Formula, Space group, Case, Theory, Remark, Result
Rb2PdSe2, Immm, "neutral V_Rb, supercell size: 35 atoms", r2SCAN, -, average outward breathing displacement of the defect's nearest neighbours -0.031 Å; maximum atomic displacement in the host lattice 0.359 Å
W5Mo7, P2/m, "neutral V_Mo (site 3 of 4), supercell size: 24 atoms", r2SCAN, -, average outward breathing displacement of the defect's nearest neighbours -0.017 Å; maximum atomic displacement in the host lattice 0.031 Å
Y3TaPt12, P4/mmm, "neutral V_Pt (site 2 of 5), supercell size: 32 atoms", r2SCAN, -, average outward breathing displacement of the defect's nearest neighbours -0.060 Å; maximum atomic displacement in the host lattice 0.093 Å
LaPdNi4, Cmmm, "neutral Ni vacancy (8-fold site), 36-atom cell", r2SCAN, -, average outward breathing displacement of the defect's nearest neighbours -0.021 Å; maximum atomic displacement in the host lattice 0.051 Å
Mg2Cd3S4Te, R3m, "neutral Cd_Mg (next to 1 S and 3 Te), supercell size: 40 atoms", r2SCAN, -, average outward breathing displacement of the defect's nearest neighbours 0.063 Å; maximum atomic displacement in the host lattice 0.068 Å
Ti4MnAu3, P4/mmm, "neutral Ti_Au (13-fold site), supercell size: 32 atoms", PBEsol, -, average outward breathing displacement of the defect's nearest neighbours -0.011 Å; maximum atomic displacement in the host lattice 0.105 Å
MgZnSnO4, Imma, "neutral Mg_Sn, supercell size: 28 atoms", r2SCAN, -, average outward breathing displacement of the defect's nearest neighbours 0.027 Å; maximum atomic displacement in the host lattice 0.101 Å
Pd9Ni2Au, P4/mmm, "neutral Pd_Au, supercell size: 48 atoms", r2SCAN, -, average outward breathing displacement of the defect's nearest neighbours -0.024 Å; maximum atomic displacement in the host lattice 0.051 Å
Zn2Ti3O8, C2/m, "neutral Ti vacancy (site 1 of 2), 26-atom cell", r2SCAN, "doubtful: the cell, or its vacuum, may be too small for this result", average outward breathing displacement of the defect's nearest neighbours 0.279 Å; maximum atomic displacement in the host lattice 0.449 Å
Mn4ZnGaC2, P-6m2, "neutral Mn_Ga, supercell size: 32 atoms", r2SCAN, -, average outward breathing displacement of the defect's nearest neighbours 0.022 Å; maximum atomic displacement in the host lattice 0.050 Å
LaIrRhSb2, P4/nmm, "neutral V_Sb (5-fold site), supercell size: 30 atoms", r2SCAN, -, average outward breathing displacement of the defect's nearest neighbours -0.223 Å; maximum atomic displacement in the host lattice 0.276 Å
In4GaPAs4, Cm, "neutral In vacancy (site 3 of 4), 30-atom cell", r2SCAN, -, average outward breathing displacement of the defect's nearest neighbours -0.231 Å; maximum atomic displacement in the host lattice 0.380 Å
Ta4Mo3, R-3m, "neutral Mo-on-Ta antisite (site 2 of 2), 28-atom cell", r2SCAN, doubtful: the result may have an error that comes from the set-up or the analysis, average outward breathing displacement of the defect's nearest neighbours -0.011 Å
Hf3Co8Cu, R3m, "neutral Co-on-Hf antisite (next to 12 Co, 3 Cu and 1 Hf), 36-atom cell", PBEsol, -, average outward breathing displacement of the defect's nearest neighbours -0.056 Å; maximum atomic displacement in the host lattice 0.174 Å
Fe2Co3Pt, P-3m1, "neutral Fe_Co (11-fold site), supercell size: 36 atoms", r2SCAN, -, average outward breathing displacement of the defect's nearest neighbours 0.007 Å; maximum atomic displacement in the host lattice 0.043 Å
Ta3Cu2, I4/mmm, "neutral V_Cu, supercell size: 25 atoms", r2SCAN, -, average outward breathing displacement of the defect's nearest neighbours -0.021 Å; maximum atomic displacement in the host lattice 0.073 Å